Calculated properties

Within DFT-PBEsol, Sc3Ru2Co [Cmmm] is found to have a heat of formation of -0.46 eV atom⁻¹.
Mo<sub>W</sub> in Nb<sub>3</sub>WC<sub>4</sub> [R-3m, No. 166] (1 in 4) was studied in DFT-HSE06, where its ΔE<sub>sub</sub> equals -0.19 eV.
NpAu<sub>2</sub>Si<sub>2</sub> [I4/mmm, No. 139] was studied in DFT-PBEsol, where its electronic DOS in a window of about ±0.4 eV centered on the Fermi energy equals 1.461 states/eV per atom, its DOS spin polarization near E<sub>F</sub> equals 81.08 % and its largest atomic spin magnetic moment equals 3.746 Bohr magnetons.
Within PET-MAD-S 1.6 (machine-learned potential), a neutral Hf vacancy (next to 3 Se and 3 Te) in a sheet of Hf2TiSe4Te2 (27-atom cell, from the pure elements) is found to have an E<sub>f</sub> of 5.72 eV.
tetragonal AcNaPb₂S₄ [No. 139] was studied in PET-OMat-S (machine-learned potential), where its atomic volume equals 27.2 Å^3/atom.
Within DFT-r2SCAN, the (101) surface of Ti2VIr3 [P4/mmm] (11.0 Å film) is found to have a work function φ of 3.74 eV.
ZrIr<sub>2</sub>Ni [P4/mmm, No. 123] was studied in PBEsol+DMFT, where its largest persistent d-electron local moment in the paramagnet equals 0.132 Bohr magnetons and its highest instantaneous on-site magnetic moment of the d electrons equals 1.067 Bohr magnetons.
Within r2SCAN+D3(BJ), CsRbNa<sub>4</sub>P<sub>2</sub> [Pmm2, No. 25] is found to have a calculated band gap E<sub>g</sub> of 0.65 eV.
Within DFT-PBEsol, neutral V<sub>O</sub> (site 3 of 6) in La<sub>2</sub>YScO<sub>6</sub> [Pm, No. 6] (30-atom cell) is found to have a calculated widest gap in the density of states around E<sub>F</sub> of 2.728 eV and a calculated energy of the lowest unoccupied state relative to the highest occupied state of 0.692 eV.
Within DFT-PBEsol, Se<sub>Ta</sub> in wolframite-type scandium tantalate (1 in 4) is found to have a total magnetization of the cell of 1 Bohr magnetons and a largest atomic spin magnetic moment of 0.144 Bohr magnetons.
Within r2SCAN+D3(BJ)-ATM, the (001) surface of SrNbO3 [Pnma] (5.7 Å film) is found to have a surface energy of 1.47 J/m2.
Within DFT-HSE06, Mg<sub>Ta</sub> in tantalum diboride (TaB<sub>2</sub>) [P-3m1, No. 164] (1 in 18) (remark: doubtful: it includes the strain energy of another functional's geometry) is found to have a ΔE<sub>sub</sub> of 0.47 eV.